{"compound": "tetragonal Al4Ta2Zr", "space_group": "I4/mmm, no. 139", "method": "rSCAN", "DOS within ~0.2 eV of EF [states/eV per atom]": 0.296}